TiTaMoRu (space group F-43m), neutral Ru-on-Ti antisite, 32-atom cell, from the pure elements by PBEsol+SOC → formation energy 1.15 eV
triclinic Sr2MgMoO6, H at the O position (site 1 of 3), 1 in 24 by GGA-PBEsol (remark: doubtful) → net spin moment of the cell 0.315 μB, largest spin moment on one atom 0.059 μB
Al5P2As2Sb (space group R3m), (11-20) surface, 4.0 Å film by HSE12 (remark: doubtful: it includes the strain energy of another functional's geometry) → surface energy 0.63 J/m²
L12 TaCo3 (space group Pm-3m), W at the Ta position, 1 in 8 by r2SCAN+SOC → density of states within about 0.4 eV of the Fermi level 0.784 states/eV per atom